Calculated properties

[GGA-PBEsol] GaN in the NaCl (B1) structure containing 4.17% beryllium and 4.17% zirconium on the metal sites, unstressed, disorder represented by a single Ga₄₄Be₂Zr₂N₄₈ quasirandom cell (remark: not checked against measurements): a = 4.241 Å
[r²SCAN] ZnO in the NaCl (B1) structure containing 4.17% lithium and 4.17% scandium on the metal sites, unstressed, disorder represented by a single Zn₄₄Li₂Sc₂O₄₈ quasirandom cell (remark: not checked against measurements): a = 4.271 Å
[r2SCAN+rVV10] rock salt Zn0.67Mg0.33O with Be on 4.17% of the cation sites, stress-free, one quasi-random Zn30Mg16Be2O48 cell (remark: not checked against measurements): a = 4.230 Å
[GGA-PBEsol] CoSn [P6/mmm], crystallizing in a CoSn-type lattice: lattice constant a = 5.222 Å, c = 4.167 Å [measured: a = 5.28 Å (hP6)]
[r2SCAN+rVV10] Mg-Sn codoped zincblende GaN with 25% and 25% of the cations replaced, respectively, unstressed, disorder represented by a single Ga₂₄Mg₁₂Sn₁₂N₄₈ quasirandom cell (remark: not checked against measurements): a = 4.649 Å
[r2SCAN+rVV10] zinc blende Al0.75Sc0.25N with Zn on 4.17% of the cation sites and Si on 4.17% of the cation sites, stress-free, one quasi-random Al32Sc12Si2Zn2N48 cell (remark: not checked against measurements): a = 4.489 Å
[LDA] Ca-substituted ZnO in the layered hexagonal phase, kept flat, with Ca at 25% cation-site occupancy, in-plane lattice fixed to that of wurtzite (0001) at 0% biaxial strain, one Zn₃₆Ca₁₂O₄₈ special quasirandom structure (remark: not checked against measurements): a = 3.324 Å, lattice parameter c = 4.756 Å
[r2SCAN+rVV10] AlN in the NaCl (B1) structure containing 12.5% beryllium and 12.5% germanium on the metal sites, unstressed, disorder represented by a single Al₃₆Be₆Ge₆N₄₈ quasirandom cell (remark: not checked against measurements): a = 4.037 Å
[r²SCAN] Y-substituted AlN in the layered hexagonal phase, kept flat, with Y at 33.3% cation-site occupancy, in-plane lattice fixed to that of wurtzite (0001) at -2% biaxial strain, one Al₃₂Y₁₆N₄₈ special quasirandom structure (remark: not checked against measurements): a = 3.283 Å, lattice parameter c = 5.251 Å
[r2SCAN+rVV10] perovskite SrZrO3 with 1 Sc for Zr and 1 interstitial H in 8 formula units, lowest arrangement found, stress-free, space group P1, pseudocubic axes a ≤ b ≤ c (remark: not checked against measurements): lattice constant a = 4.088 Å, unit-cell edge length b = 4.105 Å, c = 4.112 Å, V per formula unit = 69.01 Å^3, average cation–anion–cation bond angle between linked octahedra = 155.2 degrees, max(abs(α − 90°), abs(β − 90°), abs(γ − 90°)) = 0.6 degrees
[r2SCAN+rVV10] layered hexagonal (held flat) AlN with Mg on 12.5% of the cation sites and Zr on 12.5% of the cation sites, with the dopants confined to every second basal plane, stress-free, Al36Mg6Zr6N48 cell (remark: not checked against measurements): a = 3.388 Å, lattice parameter c = 4.273 Å
[r2SCAN+rVV10] rocksalt CaO with 8 Ca replaced by Sr in a supercell of 16 formula units, one SQS supercell relaxed to zero stress, P1 symmetry, pseudocubic a ≤ b ≤ c (remark: not checked against measurements): lattice constant a = 4.969 Å, unit-cell edge length b = 4.970 Å, c = 4.970 Å, V per formula unit = 30.68 Å^3, max(abs(α − 90°), abs(β − 90°), abs(γ − 90°)) = 0.1 degrees